Calculated properties

[r2SCAN+rVV10] Pnma GeSe(100) on P-3m1 HfS2(0001): work of separation = 0.32 J m-2, shortest distance across the interface = 3.25 Å, interface dipole = -0.55 eV
[r2SCAN+rVV10] V-terminated V₂AlC(0001)–Zn(0001) interface: work of separation = 3.30 J m-2, interfacial work of adhesion (bounded above by 2γ of the metal) = 1.15 J m-2, contact angle θ = 0 °, film–substrate separation = 2.14 Å
[r2SCAN+rVV10] CrB₄(100) [Pnnm]/Sc₅Si₃(101̄0) [P6₃/mcm] interface: work of separation = 4.96 J m-2, shortest distance across the interface = 2.35 Å, contact potential V_c = 0.57 eV
[r2SCAN+rVV10] VH₂(111) [Fm3̄m]/YOF(0001) [R3̄m] interface: shortest distance across the interface = 2.43 Å, interface dipole = 0.19 eV